Q: What does PET-MAD, by classical dynamics give for Ru7B3 (P63mc, no. 186) (temperature: 1600)?
A: The mean αL (300–1600 K) from uMLIP molecular dynamics is 9.5 ppm/°C.

Q: What does PET-MAD, by classical dynamics give for Zr3NbC4 (R-3m, no. 166) (temperature: 1600)?
A: The mean αL (300–1600 K) from uMLIP molecular dynamics is 7.9 ppm/°C.